- CsSrAsSe4 (P21/m): r2SCAN+rVV10 conduction-band density-of-states effective mass 0.71 m_0, conduction-band effective DOS at 300 K 1.5e+19 per cm³, energy distance from the lowest conduction band to the next 0.33 eV, effective mass of holes 0.99 m_0, density of states effective mass of holes 3.2 m_0, valence band effective density of states Nv at 300 K 1.4e+20 per cm³
- K₄CaCl₆ (R3̄c, #167): r2SCAN+rVV10 conduction-band density-of-states effective mass 0.46 m_0, conduction-band effective DOS at 300 K 7.8e+18 per cm³, energy distance from the lowest conduction band to the next 0.92 eV, effective mass of holes 13 m_0, density of states effective mass of holes 20 m_0, valence band effective density of states Nv at 300 K 2.2e+21 per cm³
- TlHfS₂Cl (P2₁/m, #11): r2SCAN+rVV10 conduction-band density-of-states effective mass 2.7 m_0, conduction-band effective DOS at 300 K 1.1e+20 per cm³, energy distance from the lowest conduction band to the next 0.35 eV, effective mass of holes 0.97 m_0, density of states effective mass of holes 2.0 m_0, valence band effective density of states Nv at 300 K 7e+19 per cm³
- NiV₃O₈ (P1, #1): r2SCAN+U conduction-band density-of-states effective mass 4.3 m_0, conduction-band effective DOS at 300 K 2.2e+20 per cm³, energy offset of the next same-spin conduction band 0.27 eV, absolute energy difference between the majority- and minority-spin conduction band edges 0.27 eV, effective mass of holes 3.9 m_0, density of states effective mass of holes 4.4 m_0
- Pb3P2S8 (P213): r2SCAN+rVV10 conduction-band density-of-states effective mass 5.3 m_0, conduction-band effective DOS at 300 K 3e+20 per cm³, energy distance from the lowest conduction band to the next 0.00 eV, effective mass of holes 4.6 m_0, density of states effective mass of holes 8.3 m_0, valence band effective density of states Nv at 300 K 6e+20 per cm³
- Rb₂GdDyO₄ (P3̄m1, #164): r2SCAN meta-GGA conduction-band density-of-states effective mass 1.5 m_0, conduction-band effective DOS at 300 K 4.6e+19 per cm³, energy offset of the next same-spin conduction band 0.06 eV, effective mass of holes 4.1 m_0, density of states effective mass of holes 6.9 m_0, valence band effective density of states Nv at 300 K 4.6e+20 per cm³
- Na2BaOsO5 (Immm): r2SCAN meta-GGA conduction-band density-of-states effective mass 1.3 m_0, conduction-band effective DOS at 300 K 3.6e+19 per cm³, energy offset of the next same-spin conduction band 0.67 eV, effective mass of holes 4.9 m_0, density of states effective mass of holes 6.2 m_0, valence band effective density of states Nv at 300 K 3.8e+20 per cm³
- (SCl₃)(AsF₆) (P2₁2₁2₁, #19): r2SCAN+rVV10 conduction-band density-of-states effective mass 13 m_0, conduction-band effective DOS at 300 K 1.1e+21 per cm³, energy distance from the lowest conduction band to the next 0.00 eV, effective mass of holes 16 m_0, density of states effective mass of holes 14 m_0, valence band effective density of states Nv at 300 K 1.3e+21 per cm³
- TaVRu2Sb2 (Pm): r2SCAN meta-GGA conduction-band density-of-states effective mass 0.58 m_0, conduction-band effective DOS at 300 K 1.1e+19 per cm³, energy distance from the lowest conduction band to the next 0.07 eV, effective mass of holes 0.77 m_0, density of states effective mass of holes 1.3 m_0, valence band effective density of states Nv at 300 K 3.9e+19 per cm³
- RbTlAu2S2 (Amm2): r2SCAN+rVV10 conduction-band density-of-states effective mass 1.1 m_0, conduction-band effective DOS at 300 K 2.9e+19 per cm³, energy distance from the lowest conduction band to the next 1.36 eV, effective mass of holes 1.2 m_0, density of states effective mass of holes 2.4 m_0, valence band effective density of states Nv at 300 K 9.6e+19 per cm³
- Ca₂CdO₃ (Immm, #71): r2SCAN meta-GGA conduction-band density-of-states effective mass 0.37 m_0, conduction-band effective DOS at 300 K 5.6e+18 per cm³, energy distance from the lowest conduction band to the next 3.15 eV, effective mass of holes 1.6 m_0, density of states effective mass of holes 3.6 m_0, valence band effective density of states Nv at 300 K 1.7e+20 per cm³
- Fr2MnCl5 (I4mm): r2SCAN+U+rVV10 conduction-band density-of-states effective mass 4.2 m_0, conduction-band effective DOS at 300 K 2.1e+20 per cm³, energy offset of the next same-spin conduction band 4.08 eV, absolute energy difference between the majority- and minority-spin conduction band edges 2.45 eV, effective mass of holes 2.1 m_0, density of states effective mass of holes 1.3 m_0
- C18H12Lu2O14 (P-1): r2SCAN+rVV10 conduction-band density-of-states effective mass 3.0 m_0, conduction-band effective DOS at 300 K 1.3e+20 per cm³, energy distance from the lowest conduction band to the next 0.20 eV, effective mass of holes 33 m_0, density of states effective mass of holes 17 m_0, valence band effective density of states Nv at 300 K 1.7e+21 per cm³
- Rb₂Tl₃InBr₆ (C2/m, #12): r2SCAN+rVV10 conduction-band density-of-states effective mass 0.92 m_0, conduction-band effective DOS at 300 K 2.2e+19 per cm³, energy distance from the lowest conduction band to the next 0.44 eV, effective mass of holes 0.67 m_0, density of states effective mass of holes 1.6 m_0, valence band effective density of states Nv at 300 K 5.1e+19 per cm³
- KTlPtF₆ (P3̄1c, #163): r2SCAN meta-GGA conduction-band density-of-states effective mass 7.4 m_0, conduction-band effective DOS at 300 K 5e+20 per cm³, energy distance from the lowest conduction band to the next 0.00 eV, effective mass of holes 1.8 m_0, density of states effective mass of holes 2.7 m_0, valence band effective density of states Nv at 300 K 1.1e+20 per cm³
- K₃TlNp₂S₆ (C2/m, #12): r2SCAN+rVV10 conduction-band density-of-states effective mass 13 m_0, conduction-band effective DOS at 300 K 1.1e+21 per cm³, energy offset of the next same-spin conduction band 0.09 eV, effective mass of holes 2.1 m_0, density of states effective mass of holes 2.8 m_0, valence band effective density of states Nv at 300 K 1.2e+20 per cm³
- Li5RhO4 (P2/m): r2SCAN meta-GGA conduction-band density-of-states effective mass 6.6 m_0, conduction-band effective DOS at 300 K 4.2e+20 per cm³, energy distance from the lowest conduction band to the next 0.24 eV, effective mass of holes 3.4 m_0, density of states effective mass of holes 4.3 m_0, valence band effective density of states Nv at 300 K 2.2e+20 per cm³
- C₁₈H₁₄N₂O₄Zn (C2/c, #15): r2SCAN+rVV10 conduction-band density-of-states effective mass 6.7 m_0, conduction-band effective DOS at 300 K 4.4e+20 per cm³, energy distance from the lowest conduction band to the next 0.00 eV, effective mass of holes 14 m_0, density of states effective mass of holes 15 m_0, valence band effective density of states Nv at 300 K 1.4e+21 per cm³
- GdYCF₂ (P3m1, #156): r2SCAN meta-GGA conduction-band density-of-states effective mass 1.3 m_0, conduction-band effective DOS at 300 K 3.7e+19 per cm³, energy offset of the next same-spin conduction band 0.01 eV, effective mass of holes 3.1 m_0, density of states effective mass of holes 10 m_0, valence band effective density of states Nv at 300 K 8.1e+20 per cm³
- Cs₄Mn₃SnCl₁₂ (Im3̄m, #229): r2SCAN+U+rVV10 conduction-band density-of-states effective mass 2.4 m_0, conduction-band effective DOS at 300 K 9.2e+19 per cm³, energy offset of the next same-spin conduction band 0.00 eV, effective mass of holes 2.2 m_0, density of states effective mass of holes 2.5 m_0, valence band effective density of states Nv at 300 K 1e+20 per cm³
- C₁₀H₆N₈ (P2₁/c, #14): r2SCAN+rVV10 conduction-band density-of-states effective mass 3.0 m_0, conduction-band effective DOS at 300 K 1.3e+20 per cm³, energy distance from the lowest conduction band to the next 0.00 eV, effective mass of holes 7.1 m_0, density of states effective mass of holes 10 m_0, valence band effective density of states Nv at 300 K 8.1e+20 per cm³
- C₃₀H₂₂N₄O₈ (P1̄, #2): r2SCAN+rVV10 conduction-band density-of-states effective mass 8.0 m_0, conduction-band effective DOS at 300 K 5.6e+20 per cm³, energy distance from the lowest conduction band to the next 0.11 eV, effective mass of holes 21 m_0, density of states effective mass of holes 9.4 m_0, valence band effective density of states Nv at 300 K 7.3e+20 per cm³
- RbVI3 (P63cm): r2SCAN+U+rVV10 conduction-band density-of-states effective mass 13 m_0, conduction-band effective DOS at 300 K 1.2e+21 per cm³, energy offset of the next same-spin conduction band 0.00 eV, effective mass of holes 5.5 m_0, density of states effective mass of holes 3.9 m_0, valence band effective density of states Nv at 300 K 2e+20 per cm³
- CdC5ONH5Cl2 (C2/c): r2SCAN+rVV10 conduction-band density-of-states effective mass 6.5 m_0, conduction-band effective DOS at 300 K 4.1e+20 per cm³, energy distance from the lowest conduction band to the next 0.40 eV, effective mass of holes 4.1 m_0, density of states effective mass of holes 5.0 m_0, valence band effective density of states Nv at 300 K 2.8e+20 per cm³